First-principles data

Au3Zn2Al2 in C2/m by r2SCAN => shear modulus 27.4 GPa, Young's modulus 76.1 GPa, Poisson ratio 0.39, density 10.9 g/cm³, hydrostatic bulk modulus 115 GPa, universal anisotropy index 4.3
Ti3Co4Zn in R-3m by r2SCAN => shear modulus 92.7 GPa, Young's modulus 235 GPa, Poisson ratio 0.27, density 7.28 g/cm³, hydrostatic bulk modulus 167 GPa, universal anisotropy index 0.12
Mg6SiO8 in Fm-3m by r2SCAN => shear modulus 121 GPa, Young's modulus 289 GPa, Poisson ratio 0.20, density 3.50 g/cm³, hydrostatic bulk modulus 159 GPa, universal anisotropy index 0.11
SrC18 in P-62m by r2SCAN+rVV10 => shear modulus 102 GPa, Young's modulus 249 GPa, Poisson ratio 0.22, density 2.74 g/cm³, hydrostatic bulk modulus 52.7 GPa, universal anisotropy index 167
monoclinic germanium arsenide by r2SCAN+rVV10 => shear modulus 24.9 GPa, Young's modulus 60.0 GPa, Poisson ratio 0.21, density 5.19 g/cm³, hydrostatic bulk modulus 23.1 GPa, universal anisotropy index 4.1 [measured: density = 5.37 g/cm³ (SiAs type, directly measured density)]
La6Ir2Se3S in C2/m by r2SCAN+rVV10 => shear modulus 31.9 GPa, Young's modulus 83.5 GPa, Poisson ratio 0.31, density 7.46 g/cm³, hydrostatic bulk modulus 71.7 GPa, universal anisotropy index 0.28
Y3PTe2 in P-3m1 by r2SCAN+rVV10 => shear modulus 42.9 GPa, Young's modulus 108 GPa, Poisson ratio 0.26, density 5.72 g/cm³, hydrostatic bulk modulus 73.4 GPa, universal anisotropy index 1.4
Ti6ZnAs2 in P-62m by r2SCAN => shear modulus 78.3 GPa, Young's modulus 198 GPa, Poisson ratio 0.26, density 5.78 g/cm³, hydrostatic bulk modulus 138 GPa, universal anisotropy index 0.20